Computed values

| Compound | Symmetry | Case | Theory | Remark | Mean atomic volume [A^3/atom] |
|---|---|---|---|---|---|
| In$_{2}$AlN$_{2}$As | P3m1, #156 | - | GAM | - | 19 |
| Pb$_{2}$LaNbO$_{6}$ | C2/m, #12 | - | vdW-DF2 | - | 17 |
| ordered Hg$_{0.5}$Zn$_{0.5}$S$_{0.5}$Te$_{0.5}$ | R3m, #160 | - | SevenNet-0 (machine-learned potential) | - | 28 |
| Pb$_{3}$Te$_{4}$ | C2/m, #12 | - | DFT (r2SCAN) | - | 37 |
| ordered Sr$_{0.5}$Ca$_{0.5}$CuAs | P$\bar{3}$m1, #164 | uniaxially strained by -1.5% along [0001] | PET-OMAD-S (machine-learned potential) | - | 20 |
| AuIn$_{4}$P$_{2}$ | C2/m, #12 | - | hybrid DFT (HSE06) | doubtful: it relaxed to a cell whose proportions differ from the given one's by over 8% | 25 |
| WCoPt$_{6}$ | Fmmm, #69 | - | DFT (PBEsol) | - | 15 |
| Pb2HFBr2 | P-4m2 | - | DFT (PBEsol) | doubtful: it relaxed to a cell whose proportions differ from the given one's by over 8% | 21 |